| Crystal | Symmetry | System | Functional | Remark | Result |
|---|---|---|---|---|---|
| monoclinic TaCoBaO5 | C2/c, monoclinic | - | vdW-DF-C09 | - | density of states within about 0.4 eV of the Fermi level 0.344 states/eV per atom; spin polarisation near the Fermi level -94.92 %; largest spin moment on one atom 2.811 μB |
| monoclinic Sn2Ge3 | Cm, monoclinic | neutral missing Ge atom (v_Ge) (next to 3 Ge and 1 Sn), 30-atom supercell | r2SCAN | doubtful: a label or description may not fit the structure that was computed | density of states within about 0.4 eV of the Fermi level 0.213 states/eV per atom |
| tetragonal AlFe3 | P4/mmm, tetragonal | substitutional Mo on the Fe site (Mo_Fe) (next to 4 Al and 10 Fe), substituted fraction x = 1/24 | r2SCAN | doubtful: it relaxed to a cell whose proportions differ from the given one's by over 8% | density of states within about 0.4 eV of the Fermi level 0.555 states/eV per atom; spin polarisation near the Fermi level -28.74 %; net spin moment of the cell 57.26 μB; largest spin moment on one atom 2.797 μB |
| VSi2 | P3212 | Zr substituting for V, 1 in 9 | LDA | - | density of states within about 0.4 eV of the Fermi level 0.431 states/eV per atom |
| PuH3 | P-3m1 | Sc substituting for Pu, 1 in 12 | PBEsol | - | density of states within about 0.4 eV of the Fermi level 1.038 states/eV per atom; spin polarisation near the Fermi level 8.95 %; net spin moment of the cell 4.932 μB; largest spin moment on one atom 3.952 μB |
| orthorhombic Ag5Pt5Sr2 | Pmmm, orthorhombic | substitutional Cu on the Ag site (Cu_Ag) (12-fold site), substituted fraction x = 1/10 | HSE06 | - | density of states within about 0.4 eV of the Fermi level 0.271 states/eV per atom |
| Sc5AuAl4 | P4/mmm | neutral Sc vacancy (site 3 of 3), 40-atom cell | HSE06 | - | density of states within about 0.4 eV of the Fermi level 0.400 states/eV per atom |
| Ti5GaSb2 | I4/mcm | - | PBEsol | - | density of states within about 0.4 eV of the Fermi level 0.905 states/eV per atom |
| monoclinic Cr8TaZr3 | Cm, monoclinic | - | r2SCAN | - | density of states within about 0.4 eV of the Fermi level 0.640 states/eV per atom |
| trigonal GaMg2 | P31c, trigonal | - | LDA | - | density of states within about 0.4 eV of the Fermi level 0.343 states/eV per atom |
| cubic NiIrTiSc | F-43m, cubic | substitutional Pt on the Ni site (Pt_Ni), substituted fraction x = 1/8 | PBEsol | - | density of states within about 0.4 eV of the Fermi level 0.883 states/eV per atom |
| tetragonal Nb4O5 | P42/nmc, tetragonal | substitutional Cu on the Nb site (Cu_Nb), substituted fraction x = 1/16 | r2SCAN+SOC | - | density of states within about 0.4 eV of the Fermi level 0.310 states/eV per atom |